compound; symmetry; theory; result
tetragonal Zr2Cu; I4/mcm, #140; r2SCAN; worst-axis ρ_0λ 11.0 ×10⁻¹⁶ Ω m²
YWMnSi2; I-4m2; r2SCAN; "worst-axis ρ_0λ 27.6 ×10⁻¹⁶ Ω m²; transport spin polarization -35 %"